- ordered Ge0.5Si0.5O2 in Cmmm, ε_biax = +1.6% in the (010) plane: vdW-DF2 energy relative to the unstrained cell 8.849 meV/atom, mean in-plane stress, positive in tension 9.619 GPa
- CdO in R3m, uniaxial strain ε = +1% along [0001]: DFT-PBEsol energy relative to the unstrained cell 0.293 meV/atom, uniaxial stress, positive in tension 0.589 GPa
- AlBNP in Pmm2, ε_biax = -1% in the (010) plane: CHGNet 0.3.0 (machine-learned potential) (remark: doubtful: it relaxed to a cell whose proportions differ from the given one's by over 8%) energy relative to the unstrained cell 1.332 meV/atom, mean in-plane stress, positive in tension -1.379 GPa
- Cs2HgGeSe4 in I-42m, -1.2% uniaxial strain along [110]: r²SCAN+rVV10+SOC energy relative to the unstrained cell 0.262 meV/atom, uniaxial stress, positive in tension -0.220 GPa
- CuAgB2S4 in I-4, ε_biax = +2.4% in the (100) plane, all other strains zero: PET-OMat-S+D3(BJ) (machine-learned potential) energy relative to the unstrained cell 12.00 meV/atom, mean in-plane stress, positive in tension 5.164 GPa
- LaGeN2F in Cmcm, -0.8% uniaxial strain along [100]: PBEsol+D3 energy relative to the unstrained cell 0.343 meV/atom, uniaxial stress, positive in tension -0.939 GPa
- AlTe in R-3m, ε_biax = +1.5% in the (0001) plane, all other strains zero: PBEsol+D3 energy relative to the unstrained cell 3.263 meV/atom, mean in-plane stress, positive in tension 1.265 GPa
- Y6WO12 in R-3, ε_biax = +1.5% in the (11-20) plane: PET-MAD-S 1.6 (machine-learned potential) energy relative to the unstrained cell 4.579 meV/atom, mean in-plane stress, positive in tension 3.566 GPa